DFT results

Q: What does HSE06-D3(BJ)//r2SCAN+rVV10 with a CCSD(T) cluster correction give for the etch step (*Si)SiHCl2 + HF(g) → *SiH + SiHCl2F(g) (HF breaking the last Si-Si back bond) on (111) surface of silicon with every outermost atom terminated by a single hydrogen atom (1.15 nm² slab model) (remark: r2SCAN+rVV10 missed its lab check on barriers)?
A: The activation energy from the adsorbed state is 1.83 eV, the ΔE‡ measured from the separated reactants is 1.67 eV and the ΔE‡_rev (adsorbed products → TS) is 2.96 eV.

Task: estimate the rev-vdW-DF2//r2SCAN+rVV10 result for the reaction O-MoCl4* + Si2H6 → O-MoHCl3* + SiH2(SiH3)Cl (ligand swap with a co-reactant; following O-H* + MoCl5 → O-MoCl4* + HCl; the grafted Mo is bonded to one O of the surface) on α-cristobalite SiO2(101) with 4.9 single silanols per nm² (1.63 nm² cell) (remark: not checked against measurements).
Answer: activation energy from the adsorbed state 0.68 eV, apparent barrier referenced to separated reactants 0.38 eV, ΔE‡_rev (adsorbed products) 0.75 eV and overall activation energy, largest rise from any state to a later one, with desorption included 0.68 eV

Task: estimate the rev-vdW-DF2//r2SCAN+rVV10 result for the reaction H* + H* → H2(g) (recombinative desorption) at two neighbouring rebonded atoms at a step's foot (Si-H and Ge-H) on otherwise clean Si(001)-2×1 with rebonded SB steps (4.73 nm² cell) (remark: r2SCAN+rVV10 missed its lab check on barriers; a structure isn't fully relaxed; the steps were kept buckled, though a level form with spins is lower in some methods).
Answer: forward activation energy 1.58 eV and ΔE‡_rev (adsorbed products) 0.21 eV

Task: estimate the HSE06-D3(BJ)//r2SCAN+rVV10 result for the etch step *SnF + HCl(g) → *SnF-Cl + H (on 1 F) (HCl splitting its H-Cl bond) on fluorinated rutile SnO2(110), with 4.7 terminal F and 4.7 bridging F per nm² (1.29 nm² cell) (remark: not checked against measurements; sensitive to the slab's thickness).
Answer: activation energy from the adsorbed state 1.29 eV and energy of the TS referenced to the separated reactants 0.96 eV

Task: estimate the HSE06-D3(BJ)//r2SCAN+rVV10 result for the reaction N-H* + HfCp(OMe)3 → N-Hf(OMe)3* + CpH (HfCp(OMe)3 = (cyclopentadienyl)trimethoxohafnium) on a-Si₃N₄ with an areal density of 4.3 per nm² for NH₂ and 4.3 per nm² for NH (slab cell with a surface area of 1.16 nm²) (remark: r2SCAN+rVV10 missed its lab check on barriers; its edge-sharing tetrahedra may be unusually reactive; one patch of a glass that a learned potential made; the slab has a lower form).
Answer: activation barrier from the adsorbed state 1.25 eV and transition-state energy referenced to the reactants at infinite separation -0.11 eV

Q: What does optB88-vdW//r2SCAN+rVV10 give for the reaction O-H* + Ru(EtCp)2 → O-Ru(EtCp)* + EtCpH (Ru(EtCp)2 = bis(ethylcyclopentadienyl)ruthenium) on a-Al₂O₃ (7.2 OH/nm²) (slab cell with a surface area of 1.11 nm²) (remark: r2SCAN+rVV10 missed its lab check on barriers; includes a surface proton's move; one patch of a glass that a learned potential made; the slab has a lower form)?
A: The activation barrier from the adsorbed state is 1.88 eV.

Task: estimate the HSE06-D3(BJ)//r2SCAN+rVV10 result for the etch step (*Ge)3GeCl + HCl(g) → (*Ge)2GeCl2 + *GeH (HCl breaking the Ge-Ge back bond) on mono-Cl-terminated Ge(111), one Cl per top-layer Ge (A = 1.25 nm² per surface cell) (remark: r2SCAN+rVV10 missed its lab check on barriers).
Answer: activation energy from the adsorbed state 2.67 eV, energy of the TS referenced to the separated reactants 2.51 eV, reverse activation energy 1.31 eV and largest cumulative energy rise between any state and a later one on the reaction pathway 2.67 eV